Ti5Rh4Co (space group P4/mmm) by PET-OMat-S (machine-learned potential) -> lowest ω_opt(Γ) (< 0 if imaginary) 48.23 cm-1
Cd3PbSe4 (space group Pm-3m) by HSE06 -> E_form -0.56 eV per atom
Sc6As4TeS (space group C2/m), +1% uniaxial strain along [001] by HSE06 -> computed electronic band gap 0.00 eV
Al4Cu5Pt (space group P3m1), -2.4% equibiaxial strain in (0001) by PBEsol -> V/N 13.1 Å³/atom
GeMo2Nb4Si3 (space group Amm2) by r²SCAN -> DOS within ~0.4 eV of EF 0.587 states/eV per atom
LiAu4 (space group Immm) by r²SCAN -> E_form -0.25 eV per atom
AlSeZr3 (space group Cmcm) by HSE06 -> V/N 21.3 Å³/atom
LaMnSiN (space group P4/nmm), spins alternating (110) planes by HSE12 (remark: doubtful: it includes the strain energy of another functional's geometry) -> ΔE vs. FM start -157.5 meV per Mn atom